{"formula": "CuP4Se3I", "sg": "Cmce", "xc": "r2SCAN+rVV10 shifted to the HSE06 gap", "computed absorption threshold measured from the band-gap energy [eV]": 0.45, "direct-transition absorption onset at α = 10 × 10⁴ cm⁻¹ [eV]": 3.10, "α_dir(589 nm) [per μm]": 0.32, "theoretical maximum power conversion efficiency of a 0.5 μm thick solar cell from direct absorption [%]": 16.2}
{"formula": "CsKPb2As2", "sg": "P3m1", "xc": "r2SCAN shifted to the HSE06 gap + spin-orbit coupling", "computed absorption threshold measured from the band-gap energy [eV]": 0.08, "direct-transition absorption onset at α = 10 × 10⁴ cm⁻¹ [eV]": 1.52, "α_dir(589 nm) [per μm]": 23, "theoretical maximum power conversion efficiency of a 0.5 μm thick solar cell from direct absorption [%]": 11.9}
{"formula": "AgGeTeO6", "sg": "C2/c", "xc": "r2SCAN shifted to the HSE06 gap", "computed absorption threshold measured from the band-gap energy [eV]": 0.09, "direct-transition absorption onset at α = 10 × 10⁴ cm⁻¹ [eV]": 2.25, "α_dir(589 nm) [per μm]": 0.00, "theoretical maximum power conversion efficiency of a 0.5 μm thick solar cell from direct absorption [%]": 18.4}
{"formula": "AgAtCl2", "sg": "C2/m", "xc": "r2SCAN+rVV10 shifted to the HSE06 gap", "computed absorption threshold measured from the band-gap energy [eV]": 0.19, "direct-transition absorption onset at α = 10 × 10⁴ cm⁻¹ [eV]": 2.96, "α_dir(589 nm) [per μm]": 3.2, "theoretical maximum power conversion efficiency of a 0.5 μm thick solar cell from direct absorption [%]": 24.8}
{"formula": "AgFe2Cl8", "sg": "C2/m", "xc": "r2SCAN+U+rVV10 shifted to the HSE06 gap", "computed absorption threshold measured from the band-gap energy [eV]": 0.15, "direct-transition absorption onset at α = 10 × 10⁴ cm⁻¹ [eV]": 1.50, "α_dir(589 nm) [per μm]": 18, "theoretical maximum power conversion efficiency of a 0.5 μm thick solar cell from direct absorption [%]": 27.5}
{"formula": "K2PbHgO4", "sg": "P2/m", "xc": "r2SCAN shifted to the HSE06 gap", "computed absorption threshold measured from the band-gap energy [eV]": 0.75, "direct-transition absorption onset at α = 10 × 10⁴ cm⁻¹ [eV]": 3.21, "α_dir(589 nm) [per μm]": 1.0, "theoretical maximum power conversion efficiency of a 0.5 μm thick solar cell from direct absorption [%]": 15.3}
{"formula": "Rh3InSnS2", "sg": "R-3m", "xc": "r2SCAN shifted to the HSE06 gap + spin-orbit coupling", "computed absorption threshold measured from the band-gap energy [eV]": 0.22, "direct-transition absorption onset at α = 10 × 10⁴ cm⁻¹ [eV]": 0.80, "α_dir(589 nm) [per μm]": 70, "theoretical maximum power conversion efficiency of a 0.5 μm thick solar cell from direct absorption [%]": 5.3}
{"formula": "Ag2RhV2S6", "sg": "P-1", "xc": "r2SCAN shifted to the HSE06 gap", "computed absorption threshold measured from the band-gap energy [eV]": 0.09, "direct-transition absorption onset at α = 10 × 10⁴ cm⁻¹ [eV]": 2.22, "α_dir(589 nm) [per μm]": 2.7, "theoretical maximum power conversion efficiency of a 0.5 μm thick solar cell from direct absorption [%]": 25.4}
{"formula": "K2CaCdSb2", "sg": "P-4m2", "xc": "r2SCAN+rVV10 shifted to the HSE06 gap", "computed absorption threshold measured from the band-gap energy [eV]": 0.07, "direct-transition absorption onset at α = 10 × 10⁴ cm⁻¹ [eV]": 2.24, "α_dir(589 nm) [per μm]": 7.0, "theoretical maximum power conversion efficiency of a 0.5 μm thick solar cell from direct absorption [%]": 30.2}
{"formula": "KInNbCl6", "sg": "P-31c", "xc": "r2SCAN+rVV10 shifted to the HSE06 gap", "computed absorption threshold measured from the band-gap energy [eV]": 0.12, "direct-transition absorption onset at α = 10 × 10⁴ cm⁻¹ [eV]": 1.33, "α_dir(589 nm) [per μm]": 0.00, "theoretical maximum power conversion efficiency of a 0.5 μm thick solar cell from direct absorption [%]": 20.5}
{"formula": "rhombohedral AgBiSe2", "sg": "R-3m", "xc": "r2SCAN shifted to the HSE06 gap + spin-orbit coupling", "computed absorption threshold measured from the band-gap energy [eV]": 0.55, "direct-transition absorption onset at α = 10 × 10⁴ cm⁻¹ [eV]": 1.34, "α_dir(589 nm) [per μm]": 80, "theoretical maximum power conversion efficiency of a 0.5 μm thick solar cell from direct absorption [%]": 8.6}
{"formula": "TeSe2", "sg": "R-3m", "xc": "r2SCAN+rVV10 shifted to the HSE06 gap", "computed absorption threshold measured from the band-gap energy [eV]": 0.63, "direct-transition absorption onset at α = 10 × 10⁴ cm⁻¹ [eV]": 1.55, "α_dir(589 nm) [per μm]": 39, "theoretical maximum power conversion efficiency of a 0.5 μm thick solar cell from direct absorption [%]": 8.0}
{"formula": "C10H11Cl4CuN3", "sg": "P-1", "xc": "r2SCAN+rVV10 shifted to the HSE06 gap", "computed absorption threshold measured from the band-gap energy [eV]": 0.01, "direct-transition absorption onset at α = 10 × 10⁴ cm⁻¹ [eV]": 3.67, "α_dir(589 nm) [per μm]": 0.00, "theoretical maximum power conversion efficiency of a 0.5 μm thick solar cell from direct absorption [%]": 5.1}
{"formula": "CoMn3(PO4)4", "sg": "Pm", "xc": "r2SCAN+U shifted to the HSE06 gap", "computed absorption threshold measured from the band-gap energy [eV]": 0.15, "direct-transition absorption onset at α = 10 × 10⁴ cm⁻¹ [eV]": 2.81, "α_dir(589 nm) [per μm]": 0.00, "theoretical maximum power conversion efficiency of a 0.5 μm thick solar cell from direct absorption [%]": 14.4}
{"formula": "tetragonal LaBiOS2", "xc": "r2SCAN shifted to the HSE06 gap + spin-orbit coupling", "computed absorption threshold measured from the band-gap energy [eV]": 0.00, "direct-transition absorption onset at α = 10 × 10⁴ cm⁻¹ [eV]": 1.15, "α_dir(589 nm) [per μm]": 45, "theoretical maximum power conversion efficiency of a 0.5 μm thick solar cell from direct absorption [%]": 23.3}
{"formula": "K2HgGeTe4", "sg": "I-42m", "xc": "r2SCAN+rVV10 shifted to the HSE06 gap", "computed absorption threshold measured from the band-gap energy [eV]": 0.44, "direct-transition absorption onset at α = 10 × 10⁴ cm⁻¹ [eV]": 2.06, "α_dir(589 nm) [per μm]": 11, "theoretical maximum power conversion efficiency of a 0.5 μm thick solar cell from direct absorption [%]": 20.6}
{"formula": "FeV2O6", "sg": "C2/c", "xc": "r2SCAN+U shifted to the HSE06 gap", "computed absorption threshold measured from the band-gap energy [eV]": 0.06, "direct-transition absorption onset at α = 10 × 10⁴ cm⁻¹ [eV]": 1.96, "α_dir(589 nm) [per μm]": 10, "theoretical maximum power conversion efficiency of a 0.5 μm thick solar cell from direct absorption [%]": 22.8}
{"formula": "MnH2S2", "sg": "C2/m", "xc": "r2SCAN+rVV10 shifted to the HSE06 gap", "computed absorption threshold measured from the band-gap energy [eV]": 0.47, "direct-transition absorption onset at α = 10 × 10⁴ cm⁻¹ [eV]": 1.71, "theoretical maximum power conversion efficiency of a 0.5 μm thick solar cell from direct absorption [%]": 19.9}
{"formula": "Cs3Ge2Br5Cl2", "sg": "I4/mmm", "xc": "r2SCAN+rVV10 shifted to the HSE06 gap", "computed absorption threshold measured from the band-gap energy [eV]": 0.00, "direct-transition absorption onset at α = 10 × 10⁴ cm⁻¹ [eV]": 2.11, "α_dir(589 nm) [per μm]": 10, "theoretical maximum power conversion efficiency of a 0.5 μm thick solar cell from direct absorption [%]": 33.2}
{"formula": "La2AmO5", "sg": "C2/c", "xc": "r2SCAN shifted to the HSE06 gap", "computed absorption threshold measured from the band-gap energy [eV]": 0.27, "direct-transition absorption onset at α = 10 × 10⁴ cm⁻¹ [eV]": 5.07, "α_dir(589 nm) [per μm]": 0.00, "theoretical maximum power conversion efficiency of a 0.5 μm thick solar cell from direct absorption [%]": 6.1}
{"formula": "CsCdRuCl6", "sg": "C2", "xc": "r2SCAN+rVV10 shifted to the HSE06 gap", "computed absorption threshold measured from the band-gap energy [eV]": 0.03, "direct-transition absorption onset at α = 10 × 10⁴ cm⁻¹ [eV]": 3.96, "α_dir(589 nm) [per μm]": 1.0, "theoretical maximum power conversion efficiency of a 0.5 μm thick solar cell from direct absorption [%]": 10.4}
{"formula": "GeSb (germanium antimonide)", "sg": "C2/m", "xc": "r2SCAN+rVV10 shifted to the HSE06 gap", "computed absorption threshold measured from the band-gap energy [eV]": 0.23, "direct-transition absorption onset at α = 10 × 10⁴ cm⁻¹ [eV]": 1.35, "α_dir(589 nm) [per μm]": 47, "theoretical maximum power conversion efficiency of a 0.5 μm thick solar cell from direct absorption [%]": 9.2}
{"formula": "BiPdTeO6", "sg": "P-31c", "xc": "r2SCAN shifted to the HSE06 gap", "computed absorption threshold measured from the band-gap energy [eV]": 0.22, "direct-transition absorption onset at α = 10 × 10⁴ cm⁻¹ [eV]": 2.00, "α_dir(589 nm) [per μm]": 39, "theoretical maximum power conversion efficiency of a 0.5 μm thick solar cell from direct absorption [%]": 20.9}
{"formula": "HfVI6", "sg": "P-31m", "xc": "r2SCAN+U+rVV10 shifted to the HSE06 gap", "computed absorption threshold measured from the band-gap energy [eV]": 0.03, "direct-transition absorption onset at α = 10 × 10⁴ cm⁻¹ [eV]": 2.58, "α_dir(589 nm) [per μm]": 0.00, "theoretical maximum power conversion efficiency of a 0.5 μm thick solar cell from direct absorption [%]": 11.4}